The (110) surface of Sc5MnCu4 (space group P4/mmm) (9.0 Å film) was studied in r2SCAN+rVV10, where its vacuum work function equals 3.55 eV. The (001) surface of Ca4IrPt (space group C2/c) (5.2 Å film) was studied in DFT (LDA), where its vacuum work function equals 1.44 eV.